Simulation summary

1. tin tungsten oxide SnWO4 (P21/c): r2SCAN with independent particles and HSE06's gap, at long wavelengths long-wave birefringence by independent particles 0.132, long-wave refractive index by independent particles 2.32
2. C3N4 (P-6m2): r2SCAN+rVV10 with independent particles and HSE06's gap, at long wavelengths long-wave birefringence by independent particles 0.690, long-wave refractive index by independent particles 2.03
3. lithium silver telluride Li3AgTe4 (Pnma): r2SCAN+rVV10 with independent particles and HSE06's gap, at long wavelengths long-wave birefringence by independent particles 0.683, long-wave refractive index by independent particles 3.02
4. AlInS4Si (I222): r2SCAN with independent particles and HSE06's gap, at long wavelengths long-wave birefringence by independent particles 0.019, long-wave refractive index by independent particles 2.25
5. calcium titanium tin oxide Ca2TiSnO6 (P21/c): r2SCAN with independent particles and G0W0's gap, at long wavelengths long-wave birefringence by independent particles 0.023, long-wave refractive index by independent particles 2.02
6. strontium aluminum telluride SrAl2Te4 (I422): r2SCAN with independent particles and HSE06's gap, at long wavelengths long-wave birefringence by independent particles 0.191, long-wave refractive index by independent particles 2.56
7. AlC3NaSi2 (P63/mmc): r2SCAN+rVV10 with independent particles and HSE06's gap, at long wavelengths long-wave birefringence by independent particles 0.108, long-wave refractive index by independent particles 2.49
8. P2PtSi3 (P1): r2SCAN+rVV10 with independent particles and HSE06's gap, at long wavelengths long-wave birefringence by independent particles 0.199, long-wave refractive index by independent particles 3.88